| Compound | Case | Theory | Remark | Result |
|---|---|---|---|---|
| amorphous In-Zn mixed oxide with a molar In-to-Zn ratio of 1:5 | Zn atom (bonded to 4 O at 1.92 to 2.02 Å) (the lower in coupling of 2 such), defect-free quenched configuration #5 | HSE06 on r2SCAN geometries | such values missed their lab check; a learned potential made the glass | ⁶⁷Zn C_Q -18.6 MHz |
| amorphous Ga-Zn mixed oxide with a molar Ga-to-Zn ratio of 1:2 | Zn atom (bonded to 4 O at 1.90 to 2.06 Å), defect-free quenched configuration #6 | r2SCAN meta-GGA | such values missed their lab check; a learned potential made the glass | ⁶⁷Zn C_Q 19.8 MHz; asymmetry parameter of the nuclear quadrupole interaction 0.59 |
| a-In–Ga–Zn–O with cation ratio In:Ga:Zn = 1:3:6 | Zn atom (bonded to 4 O and 1 H; to 4 O without the defect; 1.85 Å from the defect) at an O vacancy holding one H (charge +1; as H on metal; the missing O was bonded to 2 Ga and 2 Zn; nearest metals Zn at 1.8 Å, Ga at 1.9 Å, Ga at 2.4 Å, Zn at 2.4 Å and Ga at 3.5 Å) | LAK on r2SCAN geometries | such values missed their lab check; a learned potential made the glass | ⁶⁷Zn C_Q -16.8 MHz |
| amorphous In-Zn mixed oxide with a molar In-to-Zn ratio of 1:2 | Zn atom (bonded to 4 O; 2.88 Å from the defect) at an O vacancy holding two H (charge 0; as two H on metals; the missing O was bonded to 1 In and 3 Zn; nearest metals Zn at 1.9 Å, Zn at 2.0 Å, In at 2.1 Å, Zn at 2.7 Å and Zn at 2.9 Å) | r2SCAN meta-GGA | such values missed their lab check; a learned potential made the glass | ⁶⁷Zn C_Q 45.2 MHz; asymmetry parameter of the nuclear quadrupole interaction 0.44 |
| amorphous In-Zn oxide (In:Zn = 1:3) | Zn atom (with a share of the trapped electrons; neighbours O at 2.03 and 2.10 Å; H at 1.58 Å; nearest metal Zn at 2.66 Å; 1.28 Å from the defect) at an O vacancy holding one H (charge -1; as H on metal; the missing O was bonded to 1 In and 3 Zn; nearest metals Zn at 1.3 Å, In at 2.0 Å, Zn at 2.1 Å, Zn at 2.3 Å and Zn at 3.1 Å) | LAK on r2SCAN geometries | such values missed their lab check; a learned potential made the glass; it may ionize in a larger cell; metals trap two of the electrons, and in HSE06 such forms are almost never as stable as charge +1 | ⁶⁷Zn C_Q -26.3 MHz; asymmetry parameter of the nuclear quadrupole interaction 0.83 |
| amorphous Ga-Zn mixed oxide with a molar Ga-to-Zn ratio of 1:5 | Zn atom (bonded to 3 O; to 4 O without the defect; 2.42 Å from the defect) at an O vacancy holding one H (charge +1; as H on metal; the missing O was bonded to 1 Ga and 2 Zn; nearest metals Ga at 1.8 Å, Zn at 1.9 Å, Zn at 2.4 Å, Zn at 3.3 Å and Zn at 3.6 Å) | HSE06 on r2SCAN geometries | such values missed their lab check; a learned potential made the glass | ⁶⁷Zn C_Q -62.9 MHz |
| amorphous In-Ga-Zn oxide (In:Ga:Zn = 1:1:2) | Zn atom (bonded to 4 O; 3.31 Å from the defect) at an O vacancy with one H 2.1 Å away (charge -1; as H on metal; the missing O was bonded to 1 Ga and 3 Zn; the metals nearest to the vacant site are Ga at 1.5 Å, Zn at 1.7 Å, Zn at 1.8 Å, Zn at 2.0 Å and Zn at 3.3 Å) | r2SCAN meta-GGA | such values missed their lab check; a learned potential made the glass; it may ionize in a larger cell; metals trap two of the electrons, and in HSE06 such forms are almost never as stable as charge +1 | ⁶⁷Zn C_Q -20.5 MHz; asymmetry parameter of the nuclear quadrupole interaction 0.48 |
| amorphous Ga-Zn mixed oxide with a molar Ga-to-Zn ratio of 2:1 | Zn atom (bonded to 4 O; 3.99 Å from the defect) at interstitial H (charge -1; as H on metal; nearest metals Zn at 1.7 Å, Ga at 1.7 Å, Ga at 3.2 Å, Ga at 3.3 Å and Ga at 3.4 Å) | HSE06 on r2SCAN geometries | such values missed their lab check; a learned potential made the glass; usually not the lowest form at this charge; includes a lasting rearrangement of the glass | ⁶⁷Zn C_Q 20.9 MHz |
| amorphous In-Zn oxide (In:Zn = 2:1) | Zn atom (bonded to 5 O; 3.85 Å from the defect) at an O vacancy holding two H (charge 0; as two H on metals; the missing O was bonded to 4 In; nearest metals In at 1.9 Å, In at 2.1 Å, In at 2.4 Å, In at 2.6 Å and In at 3.4 Å) | HSE06 on r2SCAN geometries | such values missed their lab check; a learned potential made the glass; the sign means little, as η is near 1 | ⁶⁷Zn C_Q -18.6 MHz |
| a-In–Ga–Zn–O with cation ratio In:Ga:Zn = 2:1:3 | Zn atom (bonded to 3 O; to 4 O without the defect; 3.46 Å from the defect) at an O vacancy holding two H (charge +2; as one H on metal and a hydroxyl; the missing O was bonded to 2 In and 2 Zn; nearest metals In at 2.1 Å, In at 2.2 Å, Zn at 2.6 Å, Zn at 3.1 Å and Zn at 3.2 Å) | HSE06 on r2SCAN geometries | such values missed their lab check; a learned potential made the glass | ⁶⁷Zn C_Q 51.4 MHz |
| amorphous In-Ga-Zn oxide (In:Ga:Zn = 1:4:1) | Zn atom (bonded to 4 O; 3.69 Å from the defect) at interstitial H (charge -1; as H on metal; nearest metals Ga at 1.6 Å, Ga at 2.1 Å, In at 3.1 Å, Ga at 3.3 Å and Ga at 3.4 Å) | LAK on r2SCAN geometries | such values missed their lab check; a learned potential made the glass; usually not the lowest form at this charge; includes a lasting rearrangement of the glass | ⁶⁷Zn C_Q -11.6 MHz |
| a-In–Ga–Zn–O with cation ratio In:Ga:Zn = 5:1:6 | Zn atom (bonded to 3 O; to 4 O without the defect; 1.78 Å from the defect) at an O vacancy holding one H (charge -1; as H on metal; the missing O was bonded to 2 In and 2 Zn; nearest metals Zn at 1.8 Å, In at 1.9 Å, In at 1.9 Å, Zn at 2.5 Å and Zn at 3.1 Å) | HSE06 on r2SCAN geometries | such values missed their lab check; a learned potential made the glass; the structure isn't a minimum in HSE06; metals trap two of the electrons, and in HSE06 such forms are almost never as stable as charge +1 | ⁶⁷Zn C_Q -9.9 MHz |